Computed values

Compound, System, Method, O–Si distance of closest approach in the simulation cell [angstrom], Si–Si distance of closest approach in the simulation cell [angstrom]
disilicon dinitride oxide, "primary N recoil, sinoite structure, axes c < b < a, bonded to 3 Si, 200-atom cell at 0 K, kicked along [-0.36 -1 0.1], 69° from pointing at a bonded neighbour, on a line that passes 0.2 Å from the O atom 4.1 Å ahead, one trajectory after a recoil of 17.2 eV", r2SCAN molecular dynamics, 1.57, 2.67